Computed values

- LiTiTe2 [P-3m1], (10-10) surface, 10.1 Å film: hybrid DFT (HSE06) (remark: doubtful) calculated electronic band gap 0.90 eV
- monoclinic Ge7Si [P21/m, no. 11], neutral Si(Ge) (site 5 of 7), 64-atom cell: SOGGA11 calculated energy gap between occupied and unoccupied states 0.000 eV
- monoclinic strontium platinum iodide Sr2PtI [P21/m, no. 11]: r2SCAN+SOC (remark: doubtful: it includes the strain energy of another functional's geometry) ΔHf -1.27 eV/atom
- monoclinic Sn2Ag2SiGeSe8 [C2, no. 5]: MACE-MPA-0 (machine-learned potential) θD^el 98.70 K
- rhombohedral Y-Pt-Zn-Al compound Y4PtZn2Al [R-3m, no. 166]: PET-MAD-S 1.6 (machine-learned potential) C44 32.60 GPa, Poisson's ratio (Voigt–Reuss–Hill average) 0.294, longitudinal wave velocity of the polycrystalline aggregate 4.168 km s⁻¹, transverse sound velocity vt of the polycrystalline aggregate 2.250 km s⁻¹, θD^el 265.6 K
- monoclinic Bi4AuAgK4Cs6 [C2/m, no. 12]: PET-MAD-S 1.6 (machine-learned potential) ΔHf -0.54 eV/atom
- tetragonal Zr-Ni-Ag compound Zr2Ni2Ag [P4/mbm, no. 127]: PET-OMat-S (machine-learned potential) G_VRH 43.89 GPa, E_Hill 118.1 GPa, C11 176.6 GPa, C12 90.59 GPa, C13 112.8 GPa, C33 159.4 GPa
- triclinic Fe-Ni-Ir-Ga compound Fe5NiIr5Ga [P1, no. 1]: hybrid DFT (HSE06) (remark: not the ground state) density of states within about 0.4 eV of the Fermi energy 0.396 states/eV per atom, spin polarisation of the electronic states near the Fermi level -20.06 %, maximum spin magnetic moment on a single atom 3.488 Bohr magnetons